DFT results

## Ga2In2As3Sb (Fmm2)
HISS results
CBM effective mass: 0.05 m0

## orthorhombic ordered Mg0.25Hg0.75Se0.25Te0.75 (Amm2)
hybrid DFT (HSE06) results
CBM effective mass: 0.03 m0

## PtSnS (Pca21)
DFT (LDA) results
CBM effective mass: 0.20 m0

## rhombohedral Pb4 Se4 Sn1 Te1 (R3m)
hybrid DFT (HSE06) results
remark: doubtful
CBM effective mass: 0.13 m0